Calculated properties

- Mo4S3Se4Te (Pm, No. 6): HSE06@PBE calculated smallest valence-to-conduction band gap at the same k-point 1.566 eV
- La2ScAlO6 (C2/m), on the lattice of La2LuAlO6: r2SCAN ⟨d_NN⟩ 2.064 Å, average Sc-site bond length (6 nearest neighbors) 2.124 Å
- Cu4CoPtNi2 (P4/mmm, No. 123): MACE-MPA-0 (machine-learned potential) heat of formation 0.04 eV/atom
- SiO2 (P6222, No. 180), (10-10) in-plane biaxial strain of +1.5%, no out-of-plane cell relaxation: PBEsol ⟨d_NN⟩ 1.628 Å, distance from oxygen to the closest atom in its first coordination shell 1.627 Å, first-shell O bond distance (max.) 1.630 Å
- SnGeSeTe (Pmc21), -1% biaxial strain in the (100) plane: rev-vdW-DF2 E_strained − E_unstrained 0.886 meV/atom, average in-plane stress (tensile positive) -0.476 GPa
- Mn2NiO3 (P-3m1, No. 164): CHGNet 0.3.0 (machine-learned potential) cell volume per atom 10.7 Å³/atom
- Ba2HfZrO6 (Fm-3m, No. 225), +1% biaxial strain parallel to (001): PBEsol (remark: doubtful) harmonic average of the effective mass of holes over crystal directions 1.171 m_e
- SrCaRu2O6 (Amm2, No. 38): SevenNet-0 (machine-learned potential) heat of formation -1.79 eV/atom
- Eu3NbB7 (Cmcm): PBE+U heat of formation -0.07 eV/atom
- ScAlN2 (Pna21, No. 33), -0.75% biaxial strain parallel to (100): PBEsol calculated band gap 2.38 eV
- Ag3In3Bi2 (Pm, No. 6), -1% biaxial strain parallel to (001): r2SCAN first-shell Ag bond distance (max.) 3.536 Å, out-of-plane strain normal to (001) 1.734 %
- NaHSO4 (P21/c): r2SCAN cell volume per atom 11.6 Å³/atom